Computed values

| Formula | Case | Functional | Remark | Result |
|---|---|---|---|---|
| amorphous InGaZnO4 (cooled at 3 K/ps) | O atom (bonded to 2 Ga and 2 Zn; 3.10 Å from the defect) at an O vacancy holding two H (charge +2; as one H on metal and a hydroxyl; the missing O was bonded to 1 In, 1 Ga and 1 Zn; nearest metals In at 2.0 Å, Ga at 2.0 Å, Zn at 2.5 Å, Zn at 2.9 Å and Ga at 2.9 Å) | HSE06 on r2SCAN geometries | such values missed their lab check; a learned potential made the glass | quadrupole coupling C_Q of ¹⁷O 3.21 MHz |
| dehydrated amorphous SiO2 with strained, exposed Si sites and 1.4 free OH/nm² | surface O atom (bonded to Si, and to C of the adsorbate; 1.6 Å below the adsorbate-free surface's top heavy atom) beside reacted 3-hexyne (inserted into a surface Si-O bond), adsorbed at an areal density of 0.69/nm² | HSE06 ΔSCF on r2SCAN+rVV10 geometries | its lab check passed, but had no case like this; one small patch, and a learned potential made the glass; the surface is metastable, as it has a lower form; other products may be lower | core-level O 1s binding energy (from the vacuum level of the adsorbate-free surface, calibrated to one measured line) 538.17 eV; core-level O 1s binding-energy shift (relative to the substrate's own line) 0.01 eV |